amorphous InGaZnO4 (cooled at 3 K/ps), Ga atom (bonded to 4 O; 3.61 Å from the defect) at interstitial H (charge -1; as H on metal; nearest metals Zn at 1.7 Å, In at 1.8 Å, In at 2.8 Å, Ga at 3.3 Å and Zn at 3.5 Å) | HSE06 on r2SCAN geometries (remark: such values missed their lab check; a learned potential made the glass; usually not the lowest form at this charge) | C_Q (e²qQ/h) of ⁷¹Ga: 15.4 MHz